Computed values

## Li₃Ga₂ intermetallic (R-3m), (10-11) face
DFT-r2SCAN results
work function: 2.99 eV

## rhombohedral LAO (R-3c), ion: O, by: vacancy, directions: 3
r²SCAN (on a learned potential's structures, which DFT didn't relax again where its forces were small, with any size correction from that potential's own relaxations) results
migration barrier for O by vacancies in all three directions: 0.76 eV

## Tl2MoO4 (C2)
DFT-r2SCAN results
density: 6.91 g/cm³
energy above competing phases: -85 meV/atom
cohesive energy: 4.70 eV/atom

## Ta₅Ni intermetallic (C2/m), (201) face, non-spin-polarized
DFT-r2SCAN results
work function: 3.98 eV